First-principles data

- RuAl (space group No. 221), isolated 1.05 nm thick (110) slab, thickness: 5 atomic layers, adsorbate: H (ordered, top side only), coverage: 7.9 atoms/nm²: r2SCAN (remark: not checked against measurements; magnetic here, unlike the bulk, perhaps spuriously) adsorption energy per H atom relative to ½ H2 (negative = bound, no ZPE) -0.80 eV
- Rh (space group Fm-3m), free-standing 1.76 nm thick (111) film, 8 atomic layers, with 8 H atoms/nm² adsorbed in an ordered layer on the top face: r2SCAN (remark: not checked against measurements; magnetic here, unlike the bulk, perhaps spuriously; for the clean film: the relaxation wasn't fully converged) adsorption energy per H atom relative to ½ H2 (negative = bound, no ZPE) -0.57 eV
- Ir (space group No. 225), isolated 0.68 nm thick (110) slab, thickness: 5 atomic layers, adsorbate: H (ordered, top side only), coverage: 9.5 atoms/nm²: r2SCAN (remark: not checked against measurements; magnetic here, unlike the bulk, perhaps spuriously) adsorption energy per H atom relative to ½ H2 (negative = bound, no ZPE) -0.58 eV
- Al3Sc (space group Pm-3m), free-standing 3.07 nm thick (111) film, 13 atomic layers, with 3.5 H atoms/nm² adsorbed in an ordered layer on the top face: PBEsol on rescaled r2SCAN geometries (remark: not checked against measurements) adsorption energy per H atom relative to ½ H2 (negative = bound, no ZPE) -0.49 eV